Simulation summary

Task: estimate the DFT (r2SCAN) result for YRuCuSi2 (I-4m2).
Answer: minimum copper–silicon bond distance d_min 2.38 Å, minimum ruthenium–silicon bond distance d_min 2.38 Å and minimum yttrium–silicon bond distance d_min 3.07 Å

Q: What does r2SCAN+U+rVV10 give for K2CaMnBr6 (R-3)?
A: The ΔHf is -1.85 eV atom⁻¹.

Q: What does r2SCAN + spin-orbit coupling give for Fr2PdCl6 (Fm-3m)?
A: The VB spin splitting is 0.00 meV, the α (VB spin splitting) is 0.00 eV Å, the energy separation of the spin-split conduction bands is 0.00 meV and the spin-splitting coefficient α for conduction electrons is 0.00 eV Å.

Task: estimate the DFT (r2SCAN) result for Sr(BF4)3 (P63/m).
Answer: d ln M/d ln V 0.04 and bulk modulus under hydrostatic loading 10.2 GPa

Q: What does DFT (r2SCAN) give for Y2Pd2Cu (Immm)?
A: The bulk modulus K is 101 GPa.

Task: estimate the r2SCAN+rVV10 result for C40H28MnN2O6 (P-1).
Answer: number of electrons in occupied 2p states per C atom 2.6, centre of gravity of the occupied C 2p states with respect to the top of the valence band -6.27 eV, number of electrons in occupied 2p states per O atom 4.4 and centre of gravity of the occupied O 2p states with respect to the top of the valence band -5.52 eV

Q: What does hybrid DFT (HSE06) give for Y2AgCuO4 (P-6m2)?
A: The calculated Eg^dir is 3.85 eV and the calculated band gap with SOC is 3.39 eV.

Task: estimate the DFT (r2SCAN) result for TlCeP2S6 (P21/c).
Answer: magnetic moment per atom 0.10 μB/atom